Calculated properties

| Crystal | Symmetry | Theory | E$_{f}$ [eV atom⁻¹] |
|---|---|---|---|
| Ni$_{4}$Pd$_{11}$ZnSe$_{2}$ | #123 | r2SCAN | -0.13 |
| CrGe4 | P-3m1 | r2SCAN | 0.03 |
| Li$_{7}$O$_{2}$ | #11 | r2SCAN | -1.30 |
| CaMg$_{3}$Te$_{4}$ | #166 | r2SCAN+rVV10 | -1.22 |